MgZnO2 (Pmc21) with Nb on 12.5% of the Mg sites (2.6×10²¹ cm⁻³), ordered alloy, periodic array of neutral dopants, at the undoped r2SCAN lattice, no spin-orbit coupling by r2SCAN (remark: the same calculation in HSE06 missed its lab check) -> computed band gap change of the undoped host at the same electron concentration in a jellium background -0.062 eV, upward shift of the absorption onset energy (pristine host, same electron density, uniform neutralising background) 1.539 eV, optical mass of the pristine host at the same free-electron density with compensating jellium 0.599 m_0, unscreened Drude plasma energy with the dopants replaced by jellium at the same free-electron density 2.47 eV
BAs (space group F-43m) doped with Mg to 1.1×10²¹ cm⁻³ (3.12% substitution of B), periodic array of neutral dopants, at the undoped r2SCAN lattice, no spin-orbit coupling by TASK on r²SCAN geometries (remark: the same calculation in HSE06 missed its lab check) -> computed hole-induced band gap change in the pristine host (jellium model, equal carrier density) 0.020 eV, hole optical mass in the jellium-doped pure host at equal carrier density 0.312 m_0, unscreened ħω_p (undoped host, same hole concentration in jellium) 2.25 eV
cubic SrTiO<sub>3</sub> (Pm-3m) with Ce/(Ce+Sr) = 6.25% (1.0×10²¹ cm⁻³), periodic array of neutral dopants, at the undoped r2SCAN lattice, no spin-orbit coupling by TASK on r²SCAN geometries (remark: the same calculation in HSE06 missed its lab check; forms that distort the whole host were lower) -> computed band gap change of the undoped host at the same electron concentration in a jellium background 0.101 eV, optical mass of the pristine host at the same free-electron density with compensating jellium 0.763 m_0, unscreened Drude plasma energy with the dopants replaced by jellium at the same free-electron density 1.38 eV